## trigonal KCdCrBr6 (space group P312), +1% biaxial strain in the (0001) plane, other dimensions held
r²SCAN results
maximum local spin moment: 3.042 μ_B
energy relative to the unstrained structure: 0.945 meV/atom
average of the two in-plane principal stresses (tension taken as positive): 0.553 GPa

## hexagonal Mg4CuPdGe2 (space group P-6m2)
PET-MAD-S 1.6 (machine-learned potential) results
V/N: 17.8 A^3/atom